* Hg$_{2}$PaBr$_{5}$ in I4/mmm: r²SCAN+rVV10 average Bader charge of Hg 0.21 e, average Bader charge of Pa 2.36 e, average Bader charge of Br -0.56 e
* ZnMnO$_{3}$ in C2/m: r²SCAN+U average Bader charge of Zn 1.39 e, average Bader charge of Mn 2.00 e, average Bader charge of O -1.13 e
* Fe2B2O5 in P-1: r²SCAN+U average Bader charge of Fe 1.52 e, average Bader charge of B 2.42 e, average Bader charge of O -1.58 e
* V$_{3}$Sn in Cmcm: DFT-r2SCAN average Bader charge of V 0.36 e, average Bader charge of Sn -1.09 e
* MgNbRhZn in F$\bar{4}$3m: DFT-r2SCAN average Bader charge of Mg 1.59 e, average Bader charge of Nb 0.92 e, average Bader charge of Rh -1.90 e, average Bader charge of Zn -0.60 e
* LaPtAg in Pmma: DFT-r2SCAN average Bader charge of La 1.62 e, average Bader charge of Pt -1.16 e, average Bader charge of Ag -0.46 e
* Sc$_{11}$Pt$_{4}$In$_{9}$ in Cmmm: DFT-r2SCAN average Bader charge of Sc 1.48 e, average Bader charge of Pt -1.97 e, average Bader charge of In -0.93 e
* Ti$_{3}$VCo$_{2}$ in P4/mmm: DFT-r2SCAN average Bader charge of Ti 1.09 e, average Bader charge of V -0.58 e, average Bader charge of Co -1.34 e
* GdYO2Br2 in P4mm: r²SCAN+rVV10 average Bader charge of Gd 2.10 e, average Bader charge of Y 2.19 e, average Bader charge of O -1.38 e, average Bader charge of Br -0.77 e
* Cs2RbNbTe4 in I-42m: r²SCAN+rVV10 average Bader charge of Cs 0.77 e, average Bader charge of Rb 0.80 e, average Bader charge of Nb 1.39 e, average Bader charge of Te -0.93 e
* Cr$_{6}$GaAs in R$\bar{3}$: DFT-r2SCAN average Bader charge of Cr 0.34 e, average Bader charge of Ga -0.76 e, average Bader charge of As -1.29 e
* Hf3VS8 in C2/m: r²SCAN+rVV10 average Bader charge of Hf 2.22 e, average Bader charge of V 1.65 e, average Bader charge of S -1.04 e
* La4YSc3Se8 in R-3m: DFT-r2SCAN average Bader charge of La 1.43 e, average Bader charge of Y 1.77 e, average Bader charge of Sc 1.63 e, average Bader charge of Se -1.55 e
* ScMnPdPt in F$\bar{4}$3m: DFT-r2SCAN average Bader charge of Sc 1.67 e, average Bader charge of Mn 0.83 e, average Bader charge of Pd -0.91 e, average Bader charge of Pt -1.59 e
* PtAu2 in R-3m: DFT-r2SCAN average Bader charge of Pt -0.07 e, average Bader charge of Au 0.03 e
* LaMg$_{5}$Pd$_{2}$ in Immm: DFT-r2SCAN average Bader charge of La 1.45 e, average Bader charge of Mg 1.13 e, average Bader charge of Pd -3.55 e
* tetragonal SrWO$_{4}$: DFT-r2SCAN average Bader charge of Sr 1.70 e, average Bader charge of W 2.98 e, average Bader charge of O -1.17 e
* SrLa$_{2}$Co in R$\bar{3}$m: DFT-r2SCAN average Bader charge of Sr 0.20 e, average Bader charge of La 0.67 e, average Bader charge of Co -1.54 e
* Na$_{2}$LiCuBr$_{5}$ in Cmc2$_{1}$: r²SCAN+U+rVV10 average Bader charge of Na 0.89 e, average Bader charge of Li 0.91 e, average Bader charge of Cu 0.76 e, average Bader charge of Br -0.69 e
* C$_{22}$H$_{20}$N$_{6}$NiS$_{4}$ in P$\bar{1}$: r²SCAN+rVV10 average Bader charge of Ni 0.53 e, average Bader charge of C 0.27 e, average Bader charge of N -1.31 e, average Bader charge of H 0.10 e, average Bader charge of S -0.14 e
* NbMoCo$_{6}$ in Pmm2: DFT-r2SCAN average Bader charge of Nb 1.13 e, average Bader charge of Mo 0.55 e, average Bader charge of Co -0.28 e
* HfCu$_{6}$Zn$_{6}$ in Immm: DFT-r2SCAN average Bader charge of Hf 1.63 e, average Bader charge of Cu -0.28 e, average Bader charge of Zn 0.01 e
* Ca$_{7}$ZrN$_{6}$ in Ibam: DFT-r2SCAN average Bader charge of Ca 1.41 e, average Bader charge of Zr 2.08 e, average Bader charge of N -1.99 e
* GdBi$_{2}$O$_{4}$I in P4/mmm: DFT-r2SCAN average Bader charge of Gd 2.21 e, average Bader charge of Bi 1.83 e, average Bader charge of O -1.31 e, average Bader charge of I -0.65 e